According to DFT-r2SCAN, Zn diffusion along the coincidence interface of Ru(0001) with Si-terminated 3C-SiC(111) (matched at 4:3 surface cells, rotated by 30°, SiC strained by 1.4% and 1.4%) (remark: this method missed its lab check; an idealized interface) has an energy of the substitutional Zn above the most stable state of Zn there of 0.00 eV, an energy of the pair of substitutional Zn and a vacancy on Ru sites above the most stable state of Zn there of 1.84 eV and an energy of the Zn interstitial or interstitialcy above the most stable state of Zn there of 3.18 eV.